Computed values

| compound | symmetry | system | method | remark | result | measured |
|---|---|---|---|---|---|---|
| TiCo | Pm-3m | - | GGA-PBEsol | - | density 7.009 g cm⁻³; average nearest-neighbor distance ⟨dNN⟩ 2.542 Å; unit-cell edge length a 2.936 Å; mean distance between the titanium site and the 8 closest atoms 2.542 Å | a = 2.991 Å (bcc, X-ray diffraction) |
| In3BN4 | Pm | - | GGA-PBEsol | - | density 6.682 g cm⁻³; average nearest-neighbor distance ⟨dNN⟩ 1.857 Å; unit-cell edge length a 5.328 Å; b lattice parameter 3.330 Å; lattice constant c 5.761 Å; conventional unit cell angle β 90.79 ° | - |
| Tl4PtNiH4 | P4/mmm | - | GGA-PBEsol | - | density 11.31 g cm⁻³; average nearest-neighbor distance ⟨dNN⟩ 1.959 Å; unit-cell edge length a 3.545 Å; lattice constant c 12.56 Å; mean radius of the first coordination shell around the thallium site 2.792 Å | - |
| La3TiO6 | P3m1 | - | GGA-PBE | - | density 6.208 g cm⁻³; average nearest-neighbor distance ⟨dNN⟩ 2.297 Å; unit-cell edge length a 3.833 Å; lattice constant c 11.78 Å; mean distance between the titanium site and the 4 closest atoms 2.163 Å | - |
| Zr4Sb5P3 | Pm | - | LDA | - | density 7.106 g cm⁻³; average nearest-neighbor distance ⟨dNN⟩ 2.771 Å; unit-cell edge length a 6.982 Å; b lattice parameter 3.723 Å; lattice constant c 9.598 Å; conventional unit cell angle β 92.35 ° | - |
| Au4PbSiP4 | Amm2 | - | GGA-PBE | - | density 9.162 g cm⁻³; average nearest-neighbor distance ⟨dNN⟩ 2.367 Å; unit-cell edge length a 11.03 Å; b lattice parameter 3.257 Å; lattice constant c 11.57 Å; mean radius of the first coordination shell around the silicon site 2.499 Å | - |
| TiSiC2 | P3m1 | P3m1 order with 25% unlike pairs | GGA-PBEsol | - | density 3.575 g cm⁻³; average nearest-neighbor distance ⟨dNN⟩ 1.934 Å; unit-cell edge length a 3.191 Å; lattice constant c 21.07 Å | - |
| AgSe | Cccm | - | LDA | - | density 6.463 g cm⁻³; average nearest-neighbor distance ⟨dNN⟩ 2.532 Å; b lattice parameter 5.798 Å; lattice constant c 6.642 Å; shortest interatomic distance involving Ag 2.532 Å | - |
| Co2AgCu3 | Pm | - | GGA-PBEsol | - | density 9.577 g cm⁻³; average nearest-neighbor distance ⟨dNN⟩ 2.507 Å; unit-cell edge length a 4.391 Å; b lattice parameter 2.579 Å; lattice constant c 6.376 Å; conventional unit cell angle β 91.08 ° | - |
| Rh | Fm-3m | - | GGA-PBEsol | doubtful | density 12.54 g cm⁻³ | density = 12.41 g/cm³ (wrought metal) |
| Mn3PtNi8 | C2/m | - | GGA-PBEsol | - | density 10.21 g cm⁻³; average nearest-neighbor distance ⟨dNN⟩ 2.481 Å; unit-cell edge length a 8.718 Å; b lattice parameter 5.032 Å; lattice constant c 6.152 Å; conventional unit cell angle β 90.11 ° | - |
| PdPt2Ni2 | Imm2 | - | GGA-PBEsol | - | density 15.35 g cm⁻³; average nearest-neighbor distance ⟨dNN⟩ 2.527 Å; unit-cell edge length a 2.688 Å; b lattice parameter 3.723 Å; lattice constant c 13.27 Å; mean distance between the palladium site and the 12 closest atoms 2.672 Å | - |
| NaAuC2N2 | R-3 | - | GGA-PBE | - | density 4.076 g cm⁻³; average nearest-neighbor distance ⟨dNN⟩ 1.539 Å; unit-cell edge length a 6.709 Å; lattice constant c 25.59 Å; mean distance between the sodium site and the 6 closest atoms 2.595 Å | - |
| zinc blende gallium(III) nitride | - | +2.4% biaxial strain in the (110) plane | GGA-PBEsol | - | density 5.905 g cm⁻³; average nearest-neighbor distance ⟨dNN⟩ 1.960 Å; minimum first-shell coordination distance d_min of Ga 1.960 Å; largest Ga–ligand distance in the first coordination shell 1.982 Å; ε⊥ (normal to the (110) plane) -1.202 % | unstrained GaN (zincblende, F-43m): density = 6.095 g/cm³ |
| PbGe2 | P-3m1 | - | GGA-PBEsol | - | density 6.839 g cm⁻³; average nearest-neighbor distance ⟨dNN⟩ 2.535 Å; unit-cell edge length a 4.304 Å; lattice constant c 10.67 Å; mean distance between the lead site and the 4 closest atoms 2.759 Å | - |
| cobalt(II) selenide | P6_3/mmc | - | GGA-PBEsol | - | density 8.217 g cm⁻³; average nearest-neighbor distance ⟨dNN⟩ 2.415 Å; unit-cell edge length a 3.551 Å; lattice constant c 5.102 Å; mean distance between the selenium site and the 6 closest atoms 2.415 Å | density = 7.7 g/cm³ (freboldite, calculated from X-ray cell), a = 3.62 Å (hP4) |
| rock-salt SnTe | Fm-3m | +1% biaxial strain in the (001) plane | GGA-PBEsol | - | density 6.479 g cm⁻³; average nearest-neighbor distance ⟨dNN⟩ 3.138 Å; minimum first-shell coordination distance d_min of Sn 3.138 Å; largest Sn–ligand distance in the first coordination shell 3.172 Å; ε⊥ (normal to the (001) plane) -0.092 % | unstrained SnTe (cubic, Fm-3m): density = 6.45 g/cm³ |
| Ga2InAs3 | Imm2 | - | GGA-PBE | - | density 5.177 g cm⁻³; average nearest-neighbor distance ⟨dNN⟩ 2.517 Å; unit-cell edge length a 4.161 Å; b lattice parameter 12.50 Å; lattice constant c 5.909 Å; mean distance between the indium site and the 4 closest atoms 2.660 Å | - |
| La2NiO4 | I4/mmm | - | GGA-PBEsol | - | density 6.862 g cm⁻³; average nearest-neighbor distance ⟨dNN⟩ 2.177 Å; unit-cell edge length a 3.913 Å; lattice constant c 12.66 Å; mean distance between the nickel site and the 4 closest atoms 1.957 Å | a = 3.862, c = 12.667 Å (K2NiF4 type); La2NiO4 (Fmmm): density = 7.02 g/cm³ (powder, 298 K, from literature cell parameters, X-ray density) |
| lanthanum scandate | P3m1 | - | GGA-PBE | - | density 5.431 g cm⁻³; average nearest-neighbor distance ⟨dNN⟩ 2.197 Å; unit-cell edge length a 3.711 Å; lattice constant c 5.945 Å; mean distance between the lanthanum site and the 7 closest atoms 2.481 Å | LaScO3 (perovskite, Pnma): density = 5.786 g/cm³ (from unit-cell volume) |
| LaYCo2O6 | P-3m1 | - | GGA-PBEsol | not the ground state | density 5.735 g cm⁻³; average nearest-neighbor distance ⟨dNN⟩ 1.956 Å; unit-cell edge length a 3.717 Å; lattice constant c 10.69 Å; mean distance between the cobalt site and the 2 closest atoms 1.774 Å | - |
| NbCrMo | P3m1 | - | GGA-PBEsol | - | density 9.080 g cm⁻³; average nearest-neighbor distance ⟨dNN⟩ 2.653 Å; unit-cell edge length a 4.331 Å; lattice constant c 2.712 Å; mean distance between the chromium site and the 8 closest atoms 2.670 Å | - |
| Pb2Zr2SSe5 | Amm2 | - | GGA-PBE | - | density 5.337 g cm⁻³; average nearest-neighbor distance ⟨dNN⟩ 2.676 Å; unit-cell edge length a 6.441 Å; b lattice parameter 7.250 Å; lattice constant c 13.64 Å; mean distance between the lead site and the 12 closest atoms 3.740 Å | - |
| VTaSi4 | Amm2 | - | GGA-PBEsol | - | density 6.912 g cm⁻³; average nearest-neighbor distance ⟨dNN⟩ 2.484 Å; unit-cell edge length a 3.547 Å; b lattice parameter 3.469 Å; lattice constant c 13.44 Å; mean distance between the vanadium site and the 10 closest atoms 2.575 Å | - |
| HfZr2TiN4 | F222 | - | GGA-PBEsol | - | density 8.662 g cm⁻³; average nearest-neighbor distance ⟨dNN⟩ 2.207 Å | - |
| Ge3Sn | P-4m2 | - | GGA-PBE | - | density 5.199 g cm⁻³; average nearest-neighbor distance ⟨dNN⟩ 2.566 Å; unit-cell edge length a 4.231 Å; lattice constant c 6.007 Å; mean distance between the tin site and the 4 closest atoms 2.654 Å | - |
| Ba2ZrPbO6 | Fm-3m | - | GGA-PBEsol | - | density 7.375 g cm⁻³; average nearest-neighbor distance ⟨dNN⟩ 2.262 Å; unit-cell edge length a 8.446 Å; mean distance between the lead site and the 6 closest atoms 2.153 Å | - |
| MnPtBi | P4_2/mmc | - | r²SCAN | - | density 11.41 g cm⁻³; average nearest-neighbor distance ⟨dNN⟩ 2.792 Å; unit-cell edge length a 4.449 Å; lattice constant c 6.752 Å; mean distance between the bismuth site and the 10 closest atoms 3.051 Å | - |
| K2NaAlAs2 | Ibam | - | GGA-PBE | - | density 2.753 g cm⁻³; average nearest-neighbor distance ⟨dNN⟩ 2.891 Å; unit-cell edge length a 6.808 Å; b lattice parameter 15.11 Å; lattice constant c 6.522 Å; mean distance between the aluminum site and the 4 closest atoms 2.558 Å | density = 2.85 g/cm³ (orthorhombic, X-ray density) |
| RuAg | P63/mmc | - | GGA-PBEsol | - | density 11.65 g cm⁻³; average nearest-neighbor distance ⟨dNN⟩ 2.707 Å; unit-cell edge length a 2.707 Å; lattice constant c 9.385 Å; mean distance between the ruthenium site and the 12 closest atoms 2.763 Å | - |
| WMoBi2I2 | P-6m2 | - | rev-vdW-DF2 | - | density 10.24 g cm⁻³; average nearest-neighbor distance ⟨dNN⟩ 2.858 Å; unit-cell edge length a 3.428 Å; lattice constant c 15.16 Å; mean distance between the bismuth site and the 3 closest atoms 2.899 Å | - |
| MnNiAgIn | P4mm | - | GGA-PBE | not the ground state | density 8.670 g cm⁻³; average nearest-neighbor distance ⟨dNN⟩ 2.713 Å; unit-cell edge length a 3.326 Å; lattice constant c 5.822 Å; mean distance between the indium site and the 12 closest atoms 2.897 Å | - |